[HSE06 (relaxed in HSE06)] substitutional Cl at the O site in amorphous InGaZnO4 quenched at 3 K/ps, O site, originally CN = 3 with r(O–Ga) = 1.89, 1.89, 1.92 Å, EC − EF = 0, w.r.t. ½Cl2 and ½O2 (remark: a learned potential made the glass; not checked against measurements; one site in one model; includes a lasting rearrangement of the glass): E_form, charge state +1 = 1.62 eV, E_form, charge state -1 = 3.14 eV
[rev-vdW-DF2] the reaction NHNH* → 2 NH* on Rh(211) (remark: this method missed its lab check): transition-state energy relative to the adsorbed reactant = 0.79 eV, energy of the activated complex relative to the reactant in the gas phase = -1.87 eV
[B2GP-PLYP-D3(BJ)//ωB97X-D3(BJ)] the gas-phase dissociative electron attachment e⁻ + InCl2(NH2) → InCl(NH2) + Cl⁻ (remark: not checked against measurements): 0 K thermochemical limit for the reaction = 0.28 eV
[LC-ωPBE-D3(BJ)/SMD//B3LYP-D4] aqueous Sn-O scission with OH⁻ as the etching species (Sn(OH)2F-OSn(OH)3 cluster for SnO2), microsolvated by 3 additional H2O, c(etchant) = 1 mol/L, bond hydrolysis (remark: this method missed its lab check; the metal has fewer neighbors than in many solids, so may react far more easily than its film; the metal may hold too few waters; ωB97M-V's barriers on metals are below measured ones; forms with a further bridge, which can be much lower, were left out): ΔG‡ at 25 °C (maximum rise in G from the reactants or any prior minimum) = 47.3 kJ mol⁻¹, lg(k/s⁻¹) per bond from Eyring theory at 25 °C and c(etchant) = 1 mol/L = 4.5
[rev-vdW-DF2//r2SCAN+rVV10] InF3(01-12) surface, reaction In* + 3 F* + 2 Hacac(g) → In vacancy + InF(acac)2(g) + 2 HF(g) at a top In atom (originally bonded to 6 F), 1.17 nm² surface cell (remark: r2SCAN+rVV10 missed its lab check on which materials etch): net reaction energy per atom removed = 3.25 eV
[B2GP-PLYP-D3(BJ)//ωB97X-D3(BJ)] the gas-phase dissociative ionization e⁻ + GeMe3F → GeMe2F⁺ + CH3 + 2 e⁻ (remark: not checked against measurements): 0 K thermochemical limit for the reaction = 10.43 eV
[ωB97M-V//ωB97X-D3(BJ)] reaction GaFI2(g) + e⁻ → GaFI⁺(g) + I⁻(g) + e⁻ (remark: not checked against measurements): 0 K thermochemical limit for the reaction = 7.93 eV
[RPBE + transition-state theory with a kT/h prefactor] a Si dangling bond (backed by two N and one O) near the interface of Si4O5N2 on Si(001), 1.9 Å into the amorphous Si4O5N2 from interface 1, total charge 0, reaction: Si-H + H′2 → Si-H′ + HH′ (remark: one path at one site in one model; not checked against measurements): log10(kf/s⁻¹) with zero-point energy correction at 125 °C = -22.2, log10(kf/s⁻¹) with zero-point energy correction at 400 °C = -7.6, zero-point-corrected log10 of the reverse reaction rate in s⁻¹ at 125 °C = -23.4, zero-point-corrected log10 of the reverse reaction rate in s⁻¹ at 400 °C = -8.3